Computed values

We ran SevenNet-l3i5 (machine-learned potential) on antimony replacing tellurium (site 1 of 8) in ordered W₀.₂₅Mo₀.₇₅Te₂ [Pm] (1-in-16 replacement) (remark: doubtful: it includes the strain energy of another functional's geometry) and found that its substitutional energy is 0.8 eV.
When cadmium replacing aluminum in Al₄CuIr [I422] (1-in-16 replacement) is calculated with PET-OMat-S (machine-learned potential), the substitutional energy is 0.8 eV.
We ran PBEsol on silver replacing palladium in In₃Au₂Pd [Cmmm] (1-in-6 replacement) and found that its substitutional energy is 0.3 eV.
We ran r2SCAN+SOC on boron replacing silicon (site 2 of 2) in VSiC₂ [P3m1] (1-in-8 replacement) (remark: doubtful: it includes the strain energy of another functional's geometry) and found that its substitutional energy is 1.9 eV.
We ran PET-OMat-S+D3(BJ) (machine-learned potential) on phosphorus replacing selenium (site 1 of 4) in BiSbSe₂Te [Cm] (1-in-12 replacement) and found that its substitutional energy is 1.2 eV.
When aluminum replacing cadmium in spinel cadmium chromite [Fd3̄m] (1-in-4 replacement) is calculated with SCAN (remark: doubtful: it includes the strain energy of another functional's geometry), the substitutional energy is -2.3 eV.
When Sb substituting for Hg (next to 1 S and 3 Se) in Hg2SSe [P3m1] (1 in 16) is calculated with SevenNet-l3i5 (machine-learned potential), the substitutional energy is 0.6 eV.
When Te substituting for Se in PdSe2 [Pa-3] (1 in 16) is calculated with LDA (remark: doubtful: it includes the strain energy of another functional's geometry), the substitutional energy is 0.1 eV.
When a substitutional oxygen impurity in diamond cubic silicon (1-in-54 replacement) is calculated with AM05 (remark: doubtful: it includes the strain energy of another functional's geometry), the substitutional energy is -0.3 eV.
We ran PET-OMAD-S (machine-learned potential) on Sc substituting for La in CsCl-type LaHg [Pm-3m] (1 in 16) and found that its substitutional energy is 0.5 eV.
We ran revTPSS on nickel replacing iridium in Al₃Ir [Pm3̄m] (1-in-8 replacement) (remark: doubtful: it includes the strain energy of another functional's geometry) and found that its substitutional energy is 1.0 eV.
When silicon replacing carbon (site 2 of 2) in MoTiCN [P3m1] (1-in-8 replacement) is calculated with PET-MAD-S 1.6 (machine-learned potential), the substitutional energy is 2.1 eV.
We ran PW91 on indium replacing lead in PbSiC₂ [R3m] (1 in every 7, with -1% equibiaxial strain parallel to (0001) in the ordered crystal's frame) (remark: doubtful: it includes the strain energy of another functional's geometry) and found that its substitutional energy is -0.9 eV.
We ran PET-MAD-S 1.6 (machine-learned potential) on chlorine replacing tellurium (site 2 of 4) in Sb₂SeTe₂ [P1] (1-in-12 replacement) (remark: doubtful: it includes the strain energy of another functional's geometry) and found that its substitutional energy is -0.8 eV.
When phosphorus replacing silicon in FeSi-type ruthenium monosilicide [P2₁3] (1-in-16 replacement) is calculated with LDA (remark: doubtful: it includes the strain energy of another functional's geometry), the substitutional energy is 0.5 eV.
When W substituting for Nb in Hf5NbC6 [P-3m1] (1 in 4) is calculated with r2SCAN, the substitutional energy is 1.6 eV.